First-principles data

Crystal	Symmetry	Case	Functional	Remark	First plasmon energy E_p (best-conducting or mean polarisation) [eV]
YRh2	Fd-3m	-	r2SCAN, for the best-conducting or the mean polarisation	-	9.80
Ti2AlN	P63/mmc	-	r2SCAN, for the best-conducting or the mean polarisation	above a zero of ε1 at 0.78 eV that is too damped to count	15.35
YRuAsO	P4/nmm	wavelength: 633, thickness: 10	PBEsol, for the best-conducting or the mean polarisation	-	16.91
YNi2Si2	I4/mmm	-	r2SCAN, for the best-conducting or the mean polarisation	above a zero of ε1 at 2.23 eV that is too damped to count	16.80
Sc2Zr2OsPt3	Pn-3m	-	r2SCAN, for the best-conducting or the mean polarisation	above a zero of ε1 at 2.29 eV that is too damped to count	13.09
Zr3InC	Pm-3m	-	r2SCAN, for the best-conducting or the mean polarisation	-	15.37
Sr3CaTl2N2	Amm2	-	r2SCAN, for the best-conducting or the mean polarisation	-	10.30
copper monoselenide	P-6m2	-	r2SCAN+rVV10, for the best-conducting or the mean polarisation	-	1.57
YGaC3	P6/mmm	-	r2SCAN, for the best-conducting or the mean polarisation	-	8.96
Heusler MgPd2In	-	wavelength: 633, thickness: 10	PBEsol, for the best-conducting or the mean polarisation	above a zero of ε1 at 2.66 eV that is too damped to count	12.04
KHgSn	P6_3/mmc	-	r2SCAN+rVV10, for the best-conducting or the mean polarisation	-	8.92
CaNb2B6	P6/mmm	-	r2SCAN, for the best-conducting or the mean polarisation	-	20.77
Ag2SbTe3	P-3m1	-	r2SCAN+rVV10, for the best-conducting or the mean polarisation	above a zero of ε1 at 0.88 eV that is too damped to count	15.45
Ca2NbON2	P-3m1	-	r2SCAN+rVV10, for the best-conducting or the mean polarisation	above a zero of ε1 at 1.43 eV that is too damped to count	13.54
Ti3SnC	Pm-3m	wavelength: 450, thickness: 10	PBEsol, for the best-conducting or the mean polarisation	-	18.00
YAsS	P4/nmm	-	r2SCAN, for the best-conducting or the mean polarisation	-	18.26